When Sc2InN (001) (Cmcm) (t_film = 4.5 Å) is calculated with AM05, the density of states within about 0.2 eV of the Fermi level is 0.637 states/eV per atom. When La2IrPd (010) (P21/m) (t_film = 4.4 Å) is calculated with DFT-PBEsol, the density of states within about 0.2 eV of the Fermi level is 0.679 states/eV per atom. We ran optB88-vdW on Ca4IrCu (001) (C2/c) (t_film = 5.3 Å) (remark: doubtful) and found that its density of states within about 0.2 eV of the Fermi level is 0.672 states/eV per atom. When Cr3Fe3GeAs2 (10-10) (P-62m) (t_film = 5.1 Å) is calculated with DFT-PBEsol (remark: doubtful), the density of states within about 0.2 eV of the Fermi level is 1.030 states/eV per atom, the spin polarisation near the Fermi level is -1.74 % and the largest spin moment on one atom is 2.921 μB. We ran DFT (LDA) on the (001) surface of VCr3 (Cmcm) (8.1 Å film) and found that its density of states within about 0.2 eV of the Fermi level is 0.982 states/eV per atom. When the (110) surface of TiMoC (I41md) (7.5 Å film) is calculated with DFT-PBEsol, the density of states within about 0.2 eV of the Fermi level is 0.703 states/eV per atom. When Sc3PTe (P21/m) is calculated with r²SCAN+SOC, the density of states within about 0.2 eV of the Fermi level is 0.782 states/eV per atom. When CaMnFeSi2 (100) (I-4m2) (t_film = 7.7 Å) is calculated with DFT-HSE06, the density of states within about 0.2 eV of the Fermi level is 0.353 states/eV per atom and the largest spin moment on one atom is 3.808 μB. We ran DFT-r2SCAN on Y2IrIn (110) (P4/mmm) (t_film = 9.7 Å) and found that its density of states within about 0.2 eV of the Fermi level is 0.635 states/eV per atom. When the (10-11) surface of In2Sn7 (P-31m) (8.5 Å film) is calculated with HSE12s+SOC, the density of states within about 0.2 eV of the Fermi level is 0.463 states/eV per atom. When the (010) surface of Mo2P3As (Cm) (4.7 Å film) is calculated with DFT-r2SCAN, the density of states within about 0.2 eV of the Fermi level is 0.601 states/eV per atom. When Pd3Au4Cu (010) (C2/m) (t_film = 6.0 Å) is calculated with DFT (LDA) (remark: doubtful), the density of states within about 0.2 eV of the Fermi level is 0.779 states/eV per atom. We ran DFT-HSE06 on Z-phase NbCrN (101) (t_film = 5.5 Å) and found that its density of states within about 0.2 eV of the Fermi level is 0.338 states/eV per atom. When TiW6 (R-3) is calculated with MS-PBEl, the density of states within about 0.2 eV of the Fermi level is 0.500 states/eV per atom. When Ti2Ge (001) (I4/mmm) (t_film = 7.1 Å) is calculated with HISS, the density of states within about 0.2 eV of the Fermi level is 0.759 states/eV per atom. We ran HSE03 on Mn5ZnGa4 (P4/mmm) (remark: doubtful) and found that its density of states within about 0.2 eV of the Fermi level is 0.379 states/eV per atom.